compound, space group, system, functional, remark, result
a-Si3N4 with 4.3 NH2/nm² and 4.3 NH/nm², -, "etch step (*N)SiF3 + HF(g) + H2O(g) → *NH + H2O(g) + SiF4(g) (HF breaking the last Si-N back bond, with H2O as the proton's relay; once the site has reacted with 2 HF; the site also has a dative bond to *NH2), pentacoordinate Si, starting bonds 1.61/1.61/1.63 Å to F and 1.72/2.15 Å to N, dissociation of the 1.72 Å bond, 1.16 nm² per cell", HSE06-D3(BJ)//r²SCAN+rVV10, "r2SCAN+rVV10 missed its lab check on barriers; a higher saddle may lie on the way; its edge-sharing tetrahedra may be unusually reactive; one patch of a glass that a learned potential made; one site of one small amorphous model; the surface is metastable, as it has a lower form", barrier height ΔE‡ above the adsorbed pre-reaction complex 1.67 eV
zinc-blende InP, F-43m, "interstitial Al, charge +3", HSE06 (partly with r²SCAN force constants) + T-matrix, not checked against measurements; the defect's scattering is probably a little low; a charged defect's resonance can depend on the cell's size, "minimum resonant phonon-scattering frequency, sharp or broad, from the phase shifts δ(ω) 3.4 THz"
aqueous-phase Si–O bond scission via O-attack of NH2OH on the SiO2 model cluster Si(OSiH3)2F-OSiH3, -, "3 extra explicit H2O, [etchant] = 1 M, associative pathway", PBE0-D3(BJ)/SMD//B3LYP-D4, "this method missed its lab check; in ωB97M-V/SMD it lies below a neighboring minimum, so is no barrier from that side", "G_rel of the 2nd TS (H transfer, 25 °C, reference: reactants at infinite separation) 69.6 kJ mol⁻¹; relative Gibbs energy of TS3 (Si-O scission, 25 °C, separated reactants = 0) 78.3 kJ mol⁻¹"
c-boron nitride, -, "defect pair of C replacing B and Mg replacing B, charge +1, spin 1/2, about Cs symmetry, nucleus: B with 4 N at 1.53 to 1.57 Å, 1.53 Å from the atom with the most spin, mean of 2 alike", DD-PBE0 on HSE06 geometries, -, ¹¹B Fermi contact term A_iso -17.4 MHz; dipolar hyperfine coupling T of ¹¹B (A∥ = a_iso + 2T) 1.62 MHz; nuclear quadrupole coupling constant of ¹¹B 0.40 MHz; Voronoi spin population of the atom -0.004 electrons